Calculated properties

Re on C's site in C (Fd-3m) (charge +1, spin 1, about Td symmetry, nucleus: C with 4 C at 1.54 to 1.56 Å, 2.97 Å from the atom with the most spin, mean of 12 alike) was studied in r2SCAN on HSE06 geometries (remark: in a test radical the isotropic part was over 25% off the all-electron value), where its carbon-13 contact hyperfine coupling equals -0.93 MHz and its b(¹³C) (where A∥ = a + 2b) equals 0.66 MHz.